Compound & Symmetry & System & Functional & Remark & Highest zone-center phonon frequency [cm⁻¹] \\
\hline
In2Ga3P2As3 & No. 160 & - & DFT-r2SCAN & without LO-TO splitting & 362 \\
Ca2Ni3As & No. 166 & lattice parameters set to Ca2Rh3As values & DFT-HSE06 & without LO-TO splitting & 230 \\
LaAg2Al2 & No. 139 & +3% strain applied along the [110] axis & rev-vdW-DF2 & without LO-TO splitting & 346 \\
YP5 & P21/m & -0.8% uniaxial strain along [010] & DFT-PBEsol & without LO-TO splitting & 497 \\
In3GaAlP5 & No. 160 & lattice parameters set to In3GaAlAs5 values & DFT-r2SCAN & without LO-TO splitting & 397 \\
Ruddlesden-Popper Ba2ZrO4 & I4/mmm & -4.5% biaxial strain in the (001) plane, other dimensions held & rigid-ion Morse (force field) & without LO-TO splitting & 1147 \\
GaTaO4 & No. 65 & - & DFT-PBEsol & without LO-TO splitting & 818 \\
MgMoN2 & P63/mmc & +3% biaxial strain in the (10-10) plane & DFT-r2SCAN & without LO-TO splitting & 752 \\